{"compound": "P42/mnm phase of SnO₂ containing 1.7×10²¹ selenium atoms per cm³ in place of 3.12% of its oxygen atoms", "system": "periodic array of neutral dopants, at the undoped r2SCAN lattice, site symmetry m", "method": "r²SCAN", "remark": "not checked against measurements; another form is close in energy, and other methods may prefer it", "mean Se nearest-neighbour bond length [angstrom]": 2.410, "d_min(Se–NN) [angstrom]": 2.383, "length of the longest bond between selenium and its nearest neighbours [angstrom]": 2.423, "displacement Δr of Se relative to the host lattice site [angstrom]": 0.63, "average bond length of the replaced host atom before doping [angstrom]": 2.064, "mean linear strain ε_lin if the fixed-cell constraint were released [%]": 0.949}